Calculated properties

| Crystal | Symmetry | Functional | Remark | N(E) within ~0.2 eV of EF [states/eV per atom] |
|---|---|---|---|---|
| CdSn2CuO4 | #99 | rev-vdW-DF2 | doubtful | 0.119 |